DFT results

Task: estimate the B2GP-PLYP-D3(BJ)//ωB97X-D3(BJ) result for the gas-phase dissociation TaMe5 → TaMe4 + CH3 (remark: not checked against measurements; a structure keeps a stray imaginary mode).
Answer: energy required to break the bond at T = 0 K 2.40 eV

Task: estimate the scalar-relativistic r2SCAN result for an isolated neutral As–Ta atom pair (most stable electronic state found).
Answer: E_HOMO at R = 0.35 Å -5.64 eV, E_HOMO at R = 0.4 Å -5.08 eV, E_HOMO at R = 0.45 Å -4.95 eV, E_HOMO at R = 0.5 Å -4.94 eV, E_HOMO at R = 0.6 Å -5.85 eV and E_HOMO at R = 0.7 Å -5.37 eV

Task: estimate the HSE06 result for substitutional hydrogen (HSi) in silicon.
Answer: distance between H and its nearest neighbor Si in the -2 charge state 1.50 Å and displacement of H from the lattice site in charge state -2 1.09 Å

Q: What does harmonic transition-state theory on rev-vdW-DF2 give for the reaction Si(CH3)2(N(C(CH3)(NCH3))(CH3))* → Si(CH3)(N(C(CH3)(NCH3))(CH3))* + CH3* on Cu(111) (remark: this method missed its lab check on barriers)?
A: The log₁₀ of the forward rate constant k_f (s⁻¹) at 200 °C is -1.2, the log₁₀ of the forward rate constant k_f (s⁻¹) at 300 °C is 1.3, the log₁₀ of the forward rate constant k_f (s⁻¹) at 400 °C is 3.0 and the log10 of the reverse rate coefficient in s⁻¹ per surface site at 300 °C, for unit coverages of the reacting species is 8.4.